| Formula | Case | Method | Remark | Electron affinity of the negative polar surface [eV] |
|---|---|---|---|---|
| freestanding (101)-oriented Hf0.5Zr0.5O2 thin film 4 cation layers thick, cut from the ferroelectric orthorhombic Pca2_1 phase | polar axis c, Hf and Zr in alternate planes, 1×2 cell, with 1 × (O²⁻ added on the positive face and O²⁻ taken off on the negative face) per 74 Å² cell | HSE06 on r²SCAN+rVV10 geometries | not checked against measurements; it may have no barrier to the lower form; only metastable; the k-mesh can miss a band edge | 2.43 |